Computed values

Calculations on Y2MnPt3Si4 in P-4m2, No. 115 with r2SCAN meta-GGA yield an atomic volume of 16.7 Å³/atom. Calculations on Cu2InBS4 in I-4 with SevenNet-0 (machine-learned potential) yield an atomic volume of 17.6 Å³/atom.